DFT results

At the r2SCAN+rVV10 level, tetragonal In₂Ra₃O₅I₂ (I4/mmm) shows a density of 7.59 g/cm³, an energy above competing phases of 13 meV/atom and a cohesive energy of 4.54 eV/atom.
At the GGA-PBE level, SrCu4As2 (R-3m) shows an energy of formation of -0.35 eV/atom.
At the r2SCAN+rVV10 level, the (110) surface of PaTe (Pm-3m) shows a surface energy of 0.93 J/m2.
At the DFT code (rVV10) level, GaIn[Co(CN)6]2 shows a stiffness under even strain of 35.6 GPa, a binding of H2O of 38.8 kJ/mol and a largest sphere that fits of 3.72 Å.
According to our DFT code (rVV10), Ni(2-aminopyrazine)[Pd(CN)₄] (ε = +0.2%) has a binding of SO2 of 75.3 kJ/mol, a density of 1.58 g/cm³, a largest sphere that passes of 4.0 Å and an empty share of the volume of 49.0 %.
According to VASP (RPBE), the Cu₃Rh/Ir(111) surface has a d-band centre of -2.08 eV, a lowest exchange energy with the second layer of 0.23 eV, an overpotential of oxygen reduction of 1.47 V and an overpotential of hydrogen evolution of 0.19 V.
According to r²SCAN, hexagonal YN (yttrium(III) nitride) (P6₃/mmc) has a net moment of 0.00 μB/atom.
At the r²SCAN level, tetragonal TlBiAs₂O₈ (I4̄) shows a volume of 12.2 Å³/atom.
At the VASP (PBE) level, a 1.5-µm-thick Ga₃InP₄ layer doped at 1 × 10¹⁵ cm⁻³ shows a breakdown voltage of 64.1 V, a log10 of the tunnelling current at breakdown of -14.4 A/cm² and an electrons' ionisation threshold of 2.64 eV.
According to HSE06+D3, monoclinic AlGaS₃ (Cc) has a volume of 20.7 Å³/atom.
According to r²SCAN, rhombohedral TiBe₂Sr₂O₆ (R3̄m) has a calculated band gap of 3.22 eV.
According to r2SCAN+rVV10, ScInTe2 (P-3m1) has a volume of 30.7 Å³/atom.
At the r²SCAN level, cubic TlPd₇H (F4̄3m) shows a volume of 14.2 Å³/atom.
At the r²SCAN level, trigonal PtSr₂H₂ (P3̄m1) shows a net moment of 0.00 μB/atom.
At the r2SCAN+rVV10 level, tetragonal NiTh₂C₂ (I4/mmm) shows a net moment of 0.00 μB/atom.
At the r²SCAN level, interstitial hydrogen (Hᵢ) in tetragonal Al₄Re₅Si₆ (I4) shows a binding energy of one added H atom of -1.70 eV, a volume that one added H atom takes up of 4.5 Å³ and a change of the cell's net moment with one H atom added of 0.00 μB.
According to r²SCAN, tetragonal UAl₄ (uranium tetraaluminide) (I4/mmm) has a density of 5.86 g/cm³, an energy above competing phases of 88 meV/atom, a cohesive energy of 4.10 eV/atom and a states at Fermi level of 0.60 per eV per atom. In the lab, UAl4 (orthorhombic, Imma) shows a density of 6.06 g/cm³.
At the r²SCAN level, hexagonal PdMg₃ (P6₃/mmc) shows a net moment of 0.00 μB/atom.
At the HSE level, orthorhombic Ba₂CaO₆ (Immm) shows a calculated band gap of 3.93 eV.
According to DFT-LDA, tetragonal ZrAsP (P4/nmm) has an energy of formation of -0.96 eV/atom.
According to GGA-PBEsol, GaInP2 on Ga3InAs4 at +0% strain, cation first has a size of the barrier's strain of 1.92 %.
At the r2SCAN+rVV10 level, the (01-11) surface of BaPtSbH (P3m1) (another cut) shows a surface energy of 0.67 J/m2.
According to VASP (PBEsol, Makov-Payne), threefold vacancy in HfO2, 3 nm on 1.6 nm of SiO2 with a dipole of −0.2 V has a binding energy of 0.000 eV, a log10 of the threshold drift in mV of 1.36, a log10 of the gate leakage in A/cm² of -3.27 and a log10 of the telegraph noise in µV of 3.11.
According to r²SCAN, orthorhombic MgLi₄Te₃ (Ibca) has an energy of formation of -1.14 eV/atom.